Crystal	Case	Method	Remark	Result
Ge dangling bond bonded to two Si atoms and one Ge atom near the interface between SiO2 and fully relaxed Si0.5Ge0.5(001)	1.4 Å into the Si0.5Ge0.5 from interface 1, total charge 0, reaction: Ge• + HF → Ge-F + H	r2SCAN+rVV10	one path at one site in one model; the released atom ends up bonded, not free; not checked against measurements	ΔE‡ (forward) 1.71 eV; E_TS − E_FS 1.20 eV; total-energy change from initial to final state 0.51 eV
ordinary bond between two As atoms in the near-interface region of Al2O3 on (001)-oriented, As-terminated In0.5Ga0.5As	1.2 Å into the In0.5Ga0.5As from interface 1, the upper As-terminated (001) face of In0.5Ga0.5As against Al2O3, total charge 0, reaction: among the atoms of As-As + NH3, a step that breaks As-Al, O-Al and N-H and forms As-H	r2SCAN	one path at one site in one model; a more direct path may be much lower; the reactants have a lower arrangement; not checked against measurements	ΔE‡ (forward) 1.15 eV
regular Si–O bond near the interface in a HfO2/SiO2/Si(110) stack	1.0 Å into the amorphous SiO2 from interface 1, the upper (110) face of Si against SiO2, total charge 0, reaction: among the atoms of Si-O + H2, a step that breaks H-H and forms O-H and Si-H	RPBE	one path at one site in one model; a more direct path may be much lower; may include a change elsewhere in the stack; the reactants have a lower arrangement; not checked against measurements	ΔE‡ (forward) 1.05 eV
a regular Si-O bond near the interface of SiO2 on the polar faces of 4H-SiC (model 3)	0.2 Å into the amorphous SiO2 from interface 1, the Si face, (0001), of 4H-SiC against SiO2, total charge 0, reaction: Si-O + NH3 → Si-NH2 + H-O	HISS	one path at one site in one model; the bonds that change differ from those named; not checked against measurements	ΔE‡ (forward) 2.23 eV; E_TS − E_FS 1.19 eV; total-energy change from initial to final state 1.04 eV
trivalent silicon defect bonded to three oxygen atoms near the SiO2/Si(001) interface in model 2	2.6 Å into the amorphous SiO2 from interface 1, total charge 0, reaction: Si-H + H2S → Si-SH + H2	HSE06	one path at one site in one model; more than one step, with one saddle converged; not checked against measurements	ΔE‡ (forward) 2.51 eV; E_TS − E_FS 2.27 eV